Simulation summary

We ran r2SCAN+rVV10 on the etch step (*Ge)SiCl3 + HCl(g) → *GeH + SiCl4(g) (HCl breaking the last Si-Ge back bond; once the site has reacted with 2 Cl2; Ge in place of two of the site's Si neighbours) on Cl-terminated Si(100)-(2×1), one Cl per dimer atom (surface area of 1.18 nm² per cell) (remark: includes the strain of a crowded layer; other bonds change too) and found that its zero-point correction to the activation barrier (from an intermediate) is -0.02 eV, its zero-point correction to the apparent activation barrier, measured from the separated reactants is 0.00 eV and its zero-point contribution to the reaction energy with reactants and products both at infinite separation is 0.05 eV.